{"compound": "PrSbSc", "space_group": "I4/mmm, tetragonal", "method": "DFT-PBEsol", "remark": "doubtful", "near-Fermi-level density of states (DOS, window half-width ≈ 0.2 eV) [states/eV per atom]": 3.060}
{"compound": "GaP₂Zr₆", "space_group": "P6̄2m, hexagonal", "system": "(0001) in-plane biaxial strain of -1.5%", "method": "DFT-r2SCAN", "near-Fermi-level density of states (DOS, window half-width ≈ 0.2 eV) [states/eV per atom]": 0.340, "energy relative to the unstrained structure [meV atom⁻¹]": 7.183, "average in-plane stress (tensile positive) [GPa]": -3.973}
{"compound": "W2AgTe4", "space_group": "P3m1", "system": "on the lattice of Nb2AgTe4", "method": "rev-vdW-DF2", "near-Fermi-level density of states (DOS, window half-width ≈ 0.2 eV) [states/eV per atom]": 0.485}
{"compound": "NiIr2Se4", "space_group": "C2/m", "system": "-1.6% uniaxial strain along [001]", "method": "DFT-r2SCAN", "near-Fermi-level density of states (DOS, window half-width ≈ 0.2 eV) [states/eV per atom]": 0.690}
{"compound": "PuPt3", "space_group": "Pm-3m", "method": "HSE12s", "remark": "doubtful", "near-Fermi-level density of states (DOS, window half-width ≈ 0.2 eV) [states/eV per atom]": 0.640, "spin polarization around the Fermi energy [%]": 91.92, "largest single-site spin moment (m_max) [μB]": 4.194}
{"compound": "Nb₂PdTe₆", "space_group": "C2/m, monoclinic", "system": "-3% strain applied along the [010] axis", "method": "DFT-HSE06", "near-Fermi-level density of states (DOS, window half-width ≈ 0.2 eV) [states/eV per atom]": 0.169}
{"compound": "InMnRh₂", "space_group": "P4/mmm, tetragonal", "system": "(001) in-plane biaxial strain of -2%", "method": "AM05", "near-Fermi-level density of states (DOS, window half-width ≈ 0.2 eV) [states/eV per atom]": 0.655, "average Fermi velocity [10⁵ m/s]": 2.558, "spin polarization around the Fermi energy [%]": 70.89, "largest single-site spin moment (m_max) [μB]": 3.566}
{"compound": "RuS₄Sr₂", "space_group": "I4/mmm, tetragonal", "method": "revTPSS", "near-Fermi-level density of states (DOS, window half-width ≈ 0.2 eV) [states/eV per atom]": 0.678}
{"compound": "Ta3Cu2", "space_group": "I4/mmm", "method": "r²SCAN+rVV10", "near-Fermi-level density of states (DOS, window half-width ≈ 0.2 eV) [states/eV per atom]": 0.520}
{"compound": "Ni₂Sc₂Zn", "space_group": "Immm, orthorhombic", "system": "under 6 GPa pressure", "method": "SOGGA", "near-Fermi-level density of states (DOS, window half-width ≈ 0.2 eV) [states/eV per atom]": 0.603}
{"compound": "MnAu4Zn3", "space_group": "I4/mmm", "method": "OFR2", "near-Fermi-level density of states (DOS, window half-width ≈ 0.2 eV) [states/eV per atom]": 0.256, "spin polarization around the Fermi energy [%]": 0.06, "largest single-site spin moment (m_max) [μB]": 3.902}
{"compound": "Al₂FeRh", "space_group": "P4/mmm, tetragonal", "method": "PBEsol+SOC", "near-Fermi-level density of states (DOS, window half-width ≈ 0.2 eV) [states/eV per atom]": 0.661, "largest single-site spin moment (m_max) [μB]": 0.437, "maximum absolute site-resolved orbital moment m_orb [μB]": 0.027}
{"compound": "MoAg", "space_group": "Pm-3m", "method": "DFT-HSE06", "near-Fermi-level density of states (DOS, window half-width ≈ 0.2 eV) [states/eV per atom]": 0.855, "average Fermi velocity [10⁵ m/s]": 6.175}
{"compound": "Ge₂SmZn₂", "space_group": "I4/mmm, tetragonal", "method": "DFT-r2SCAN", "near-Fermi-level density of states (DOS, window half-width ≈ 0.2 eV) [states/eV per atom]": 0.851, "spin polarization around the Fermi energy [%]": 72.22, "largest single-site spin moment (m_max) [μB]": 5.440}
{"compound": "AuSc₂", "space_group": "I4/mmm, tetragonal", "method": "MS1", "near-Fermi-level density of states (DOS, window half-width ≈ 0.2 eV) [states/eV per atom]": 1.629, "average Fermi velocity [10⁵ m/s]": 2.452}
{"compound": "PdAgSn4", "space_group": "P4/mmm", "method": "r²SCAN+SOC", "near-Fermi-level density of states (DOS, window half-width ≈ 0.2 eV) [states/eV per atom]": 0.368}
{"compound": "Bi₂HgSn", "space_group": "Pmmn, orthorhombic", "method": "OFR2", "near-Fermi-level density of states (DOS, window half-width ≈ 0.2 eV) [states/eV per atom]": 0.491}
{"compound": "SrNiCoSn2", "space_group": "P4/nmm", "system": "+0.5% biaxial strain in the (001) plane", "method": "DFT-r2SCAN", "near-Fermi-level density of states (DOS, window half-width ≈ 0.2 eV) [states/eV per atom]": 0.836, "energy relative to the unstrained structure [meV atom⁻¹]": 0.158, "average in-plane stress (tensile positive) [GPa]": 0.431}
{"compound": "Co₄Ga₂NiRu", "space_group": "R3̄m, rhombohedral", "method": "OFR2", "near-Fermi-level density of states (DOS, window half-width ≈ 0.2 eV) [states/eV per atom]": 0.620, "spin polarization around the Fermi energy [%]": -30.68, "largest single-site spin moment (m_max) [μB]": 1.500}
{"compound": "Ba₂CaMnO₆", "space_group": "Fm3̄m, cubic", "method": "rMS-RPBEl", "near-Fermi-level density of states (DOS, window half-width ≈ 0.2 eV) [states/eV per atom]": 0.891, "spin polarization around the Fermi energy [%]": 96.80, "largest single-site spin moment (m_max) [μB]": 2.028}
{"compound": "Ta2MoSe4Te2", "space_group": "P3m1", "method": "DFT-r2SCAN", "near-Fermi-level density of states (DOS, window half-width ≈ 0.2 eV) [states/eV per atom]": 0.637}
{"compound": "AlNbTa", "space_group": "P6₃/mmc, hexagonal", "method": "DFT-HSE06", "near-Fermi-level density of states (DOS, window half-width ≈ 0.2 eV) [states/eV per atom]": 0.450}
{"compound": "Mn2TiS4", "space_group": "Cm", "system": "-1.6% biaxial strain in the (001) plane", "method": "WC", "near-Fermi-level density of states (DOS, window half-width ≈ 0.2 eV) [states/eV per atom]": 0.637, "spin polarization around the Fermi energy [%]": -4.81, "largest single-site spin moment (m_max) [μB]": 4.104}
{"compound": "O₅PdRaSr₂", "space_group": "Immm, orthorhombic", "method": "DFT-PBEsol", "near-Fermi-level density of states (DOS, window half-width ≈ 0.2 eV) [states/eV per atom]": 0.426}
{"compound": "Y2W", "space_group": "I4/mmm", "system": "at 8 GPa", "method": "DFT-HSE06", "near-Fermi-level density of states (DOS, window half-width ≈ 0.2 eV) [states/eV per atom]": 1.143, "average Fermi velocity [10⁵ m/s]": 3.772}
{"compound": "CdMnO₃", "space_group": "I4/mcm, tetragonal", "method": "DFT-PBEsol", "remark": "not the ground state", "near-Fermi-level density of states (DOS, window half-width ≈ 0.2 eV) [states/eV per atom]": 0.078, "spin polarization around the Fermi energy [%]": 98.43, "largest single-site spin moment (m_max) [μB]": 2.664}
{"compound": "CGe₃Si₂Sn₂", "space_group": "Cmm2, orthorhombic", "system": "[001], [010] shear strain component = +1.5%", "method": "revTPSS", "near-Fermi-level density of states (DOS, window half-width ≈ 0.2 eV) [states/eV per atom]": 0.164}
{"compound": "Se₄TaTe₂Ti₂", "space_group": "P3m1, trigonal", "system": "(0001) in-plane biaxial strain of +2%", "method": "HSE06+D3(BJ)", "remark": "doubtful: the average over energy may be far from the value at the Fermi level itself, and can even change the other way", "near-Fermi-level density of states (DOS, window half-width ≈ 0.2 eV) [states/eV per atom]": 0.438}
{"compound": "La₃O", "space_group": "P6₃22, hexagonal", "system": "in the unit cell of Y₃O", "method": "DFT-PBEsol", "near-Fermi-level density of states (DOS, window half-width ≈ 0.2 eV) [states/eV per atom]": 1.131}
{"compound": "Ba₂FePbS₆", "space_group": "P4/mmm, tetragonal", "method": "DFT (LDA)", "near-Fermi-level density of states (DOS, window half-width ≈ 0.2 eV) [states/eV per atom]": 0.733, "spin polarization around the Fermi energy [%]": -21.07, "largest single-site spin moment (m_max) [μB]": 2.428}
{"compound": "Ag₅AsSc", "space_group": "P4/mmm, tetragonal", "method": "DFT-HSE06", "near-Fermi-level density of states (DOS, window half-width ≈ 0.2 eV) [states/eV per atom]": 0.358, "G_H [GPa]": 19.76, "Hill-averaged Young's modulus [GPa]": 54.65, "single-crystal elastic constant C11 [GPa]": 105.4, "single-crystal elastic constant C12 [GPa]": 54.32, "single-crystal elastic constant C13 [GPa]": 70.84}
{"compound": "Zr3Pd4In2", "space_group": "P-3m1", "method": "DFT-HSE06", "near-Fermi-level density of states (DOS, window half-width ≈ 0.2 eV) [states/eV per atom]": 0.370}